Calculated properties

## amorphous InGaZnO4 (cooled at 270 K/ps), Zn atom (neighbours O at 1.93, 2.01 and 2.02 Å; H at 1.65 Å; nearest metal Zn at 2.98 Å; 1.65 Å from the defect) at an O vacancy holding one H (charge +1; as H on metal; the missing O was bonded to 1 In and 2 Zn; nearest metals Zn at 1.8 Å, In at 2.2 Å, Zn at 2.3 Å, In at 2.8 Å and Ga at 3.1 Å)
r2SCAN ΔSCF results
remark: not checked against measurements; a learned potential made the glass; includes a lasting rearrangement of the glass; without the cell's charged background, about 0.2 eV higher per unit of positive charge
Zn 2p core-level shift (CLS) from the mean Zn binding energy in the pristine film: 0.28 eV